DFT results

beta-InGaO3(001), 11.8 Å slab by DFT (PBE) (remark: doubtful: it includes the strain energy of another functional's geometry) → surface energy per unit area 1.33 J/m^2
Au9HgSn2 in C2, (100) surface, 8.7 Å film by DFT (PBE) → surface energy per unit area 0.42 J/m^2